SrGaB2O6 (R-3) by TM (remark: doubtful: it includes the strain energy of another functional's geometry) -> formation enthalpy -2.29 eV atom⁻¹
ScAlN2 (P3m1, #156) by LDA (remark: doubtful) -> electron effective mass m* 0.77 m₀
K2Sr2AsP (P-4m2) by HSE06 -> computed direct band gap 1.779 eV
BaNiRhP2 (I-4m2, #119) by AM05 (remark: without LO-TO splitting) -> highest optical phonon frequency at Γ 376 1/cm